Computed values

ωB97M-V//ωB97X-D3(BJ) run on gas-phase ion-pair formation e⁻ + SiMe3(NiPr2) → SiMe3⁻ + NiPr2⁺ (rearranged) + e⁻ (remark: not checked against measurements) finished: thermochemical reaction threshold ΔE(0 K) = 8.20 eV
r2SCAN+rVV10 run on hydroxylated hexagonal La2O3(0001) with a surface OH concentration of 10.0 × 10¹⁴ cm⁻², C atom (in C9H17N2Zr; bonded to 3 H and N; one of 4 alike) of the adsorbed product of the step O-H* + ZrCp(NMe2)3 → O-Zr(C5H5)(NMe2)2* + HNMe2, θ = 0.83 nm⁻² (remark: one of several forms of this termination; the surface is metastable, as it has a lower form; the product may have lower forms) finished: shortest C–H bond length = 1.09 Å, C-H bond length (max) = 1.11 Å, d_C-N = 1.44 Å, height z (z = 0 at the top heavy atom of the adsorbate-free surface) = 1.8 Å